Q: What does PBEsol on HSE06 geometries give for a complex of a Cl atom occupying a C lattice site and a Ga atom occupying a Si lattice site in 4H-SiC (P6$_3$mc) (4H polytype, charge -1, spin 1/2, on the hexagonal site of C and the hexagonal site of Si, about C1 symmetry, nucleus: C with 4 Si at 1.84 to 1.89 Å, 1.84 Å from the atom with the most spin)?
A: The A$_{iso}$(¹³C) is 15.4 MHz, the b(¹³C) (where A∥ = a + 2b) is 2.56 MHz and the atomic spin population (Voronoi partitioning) is 0.031 electrons.